At the RPBE level, a neutral Ta vacancy in TaNbO5 [Pmc21] (28-atom cell, from the pure elements) (remark: doubtful: it includes the strain energy of another functional's geometry) shows a defect formation energy of 17.38 eV. According to PW91, V_Pb[0] (site 2 of 2) in monoclinic Pb4SnS2Se3 [C2/m] (relative to the pure elements, supercell of 30 atoms) (remark: doubtful: it includes the strain energy of another functional's geometry) has a defect formation energy of 2.20 eV. According to PBE+D3(BJ), a neutral Se-on-Sn antisite (next to 3 S and 3 Se) in Sn2S3Se [P3m1] (24-atom cell, from the pure elements) has a defect formation energy of 1.76 eV. According to MACE-MPA-0 (machine-learned potential), a neutral Se vacancy in Pb2SeTe [R-3m] (28-atom cell, from the pure elements) has a defect formation energy of 1.83 eV. According to GGA-PBE, V_Ca[0] in tetragonal Ca2Ge [I4/mmm] (+1.5% biaxial (001) strain, 24-atom supercell, Ca-rich conditions) has a defect formation energy of 2.69 eV. At the GGA-PBE level, V_O[0] (next to 1 Mo) in tetragonal WMoO6 [P4mm] (relative to the pure elements, supercell of 32 atoms) shows a defect formation energy of 2.87 eV. At the PBEsol+D3(BJ) level, V_Te[0] in trigonal CdTe [P3m1] (36-atom simulation cell, Cd-rich chemical potentials) (remark: doubtful: it includes the strain energy of another functional's geometry) shows a defect formation energy of 2.35 eV. According to revPBE, V_Fe[0] in cubic LaFe4P12 [Im-3] (relative to the pure elements, supercell of 34 atoms) (remark: doubtful: it includes the strain energy of another functional's geometry) has a defect formation energy of 3.63 eV. According to r2SCAN meta-GGA, V_W[0] in orthorhombic TaW2 [Fmmm] (-1.2% equibiaxial strain in (001) ∥ cubic {110}, supercell size: 36 atoms, μ at the Ta-rich limit) (remark: doubtful: it includes the strain energy of another functional's geometry) has a defect formation energy of 4.42 eV. At the DFT-LDA level, Nb_i[0] in trigonal NbSeTe [P3m1] (relative to the pure elements, supercell of 36 atoms) (remark: doubtful: it includes the strain energy of another functional's geometry) shows a defect formation energy of -1.20 eV. According to PET-OMAD-S (machine-learned potential), V_C[0] (site 4 of 5) in rhombohedral Al4HfZrC5 [R3m] (relative to the pure elements, supercell of 33 atoms) has a defect formation energy of 0.29 eV. At the GGA-PBEsol level, O_i[0] in cubic CaAu5 [F-43m] (24-atom simulation cell, Ca-rich chemical potentials) shows a defect formation energy of -0.32 eV. According to GGA-PBE, V_Cs[0] in tetragonal CsOs2O6 [I41/amd] (relative to the pure elements, supercell of 36 atoms) (remark: doubtful: it includes the strain energy of another functional's geometry) has a defect formation energy of 3.34 eV. According to GGA-PBEsol, Xe_i[0] in rhombohedral NaYbS2 [R-3m] (relative to the pure elements, supercell of 28 atoms) has a defect formation energy of 5.38 eV. At the PET-OMAD-S (machine-learned potential) level, V_Se[0] (site 5 of 7) in trigonal Hf3TaSe7Te [P3m1] (relative to the pure elements, supercell of 36 atoms) (remark: doubtful: it includes the strain energy of another functional's geometry) shows a defect formation energy of 3.26 eV. According to r2SCAN meta-GGA, V_Hf[0] in trigonal HfZr2CN2 [P3m1] (relative to the pure elements, supercell of 24 atoms) (remark: doubtful) has a defect formation energy of 5.10 eV. According to PET-OMat-S+D3(BJ) (machine-learned potential), a neutral Li interstitial in GaSe [P-6m2] (under -0.75% of biaxial strain in the (0001) plane, 32-atom cell, Se-rich) has a defect formation energy of -1.06 eV. At the PET-OMat-S (machine-learned potential) level, V_Te[0] in a sheet of SnPtTeSSe2 (relative to the pure elements, supercell of 36 atoms) shows a defect formation energy of 1.62 eV. According to r2SCAN+D3(BJ), S_Sn[0] in 2H-SnS2 [P-3m1] (+1% biaxial (0001) strain, 27-atom supercell, Sn-rich conditions) (remark: doubtful: it includes the strain energy of another functional's geometry) has a defect formation energy of 4.41 eV. At the r2SCAN+D3(BJ) level, Sn_Ti[0] in trigonal TiSnS3Se [P3m1] (relative to the pure elements, supercell of 24 atoms) shows a defect formation energy of 3.19 eV. According to GGA-PBEsol, Sn_Si[0] (site 1 of 4) in tetragonal SnSi7 [P-4m2] (32-atom simulation cell, Si-rich chemical potentials) (remark: doubtful: it includes the strain energy of another functional's geometry) has a defect formation energy of -0.21 eV. At the r2SCAN meta-GGA level, V_Ge[0] (next to 1 C) in hexagonal Ge3C [P63mc] (32-atom simulation cell, Ge-rich chemical potentials) (remark: doubtful: it includes the strain energy of another functional's geometry) shows a defect formation energy of 0.38 eV. According to optB88-vdW, V_Ta[0] in α-Ta2C (27-atom simulation cell, C-rich chemical potentials) (remark: doubtful: it includes the strain energy of another functional's geometry) has a defect formation energy of 3.97 eV. According to r2SCAN meta-GGA, O_i[0] in orthorhombic Hf2SnGeO8 [Immm] (relative to the pure elements, supercell of 36 atoms) has a defect formation energy of 1.58 eV. According to r2SCAN meta-GGA, V_K[0] in tetragonal K2RuMoO6 [P4/mmm] (relative to the pure elements, supercell of 30 atoms) has a defect formation energy of 3.45 eV. At the GGA-PBEsol level, a neutral Te vacancy in Li2GeTeO6 [R3] (40-atom cell, from the pure elements) (remark: doubtful: it includes the strain energy of another functional's geometry) shows a defect formation energy of 10.99 eV. According to SevenNet-0 (machine-learned potential), B_i[0] in tetragonal Ni2TlS2 [I4/mmm] (relative to the pure elements, supercell of 25 atoms) has a defect formation energy of 0.16 eV. According to GGA-PBEsol, a neutral Rh-on-Pb antisite (6-fold site) in Rh3Pb2Se2 [R-3m] (28-atom cell, from the pure elements) has a defect formation energy of 2.33 eV. At the GGA-PBE level, V_Nb[0] in L12 NbCo3 (32-atom simulation cell, Co-rich chemical potentials) (remark: doubtful: it includes the strain energy of another functional's geometry) shows a defect formation energy of 2.74 eV. At the SevenNet-l3i5 (machine-learned potential) level, V_O[0] (4-fold site) in A-La2O3 (30-atom simulation cell, La-rich chemical potentials) shows a defect formation energy of 0.64 eV. According to GGA-PBE, a neutral Cu interstitial in CaF2 [I4/mmm] (under +1% of biaxial strain in the (001) plane, 24-atom cell, Ca-rich) has a defect formation energy of 5.15 eV. At the GGA-PBE level, V_Se[0] (site 7 of 7) in a sheet of Sn4SSe7 (relative to the pure elements, supercell of 36 atoms) (remark: doubtful) shows a defect formation energy of 1.13 eV.